Calculated properties

With r2SCAN ΔSCF, we obtain for Nb at the Mo position paired with a vacant S site in 2H-MoS₂ (2H polytype, at the measured lattice, charge -1, atom: Mo with 5 S at 2.37 to 2.40 Å, 2.4 Å from the defect) (remark: such values missed their lab check, which had only other elements) a ΔBE(Mo 3d) vs. defect-free bulk of -0.69 eV, an initial-state contribution to the Mo 3d core-level shift relative to the perfect crystal of -0.60 eV and a final-state term of the Mo 3d CLS (referenced to the defect-free bulk) of -0.09 eV.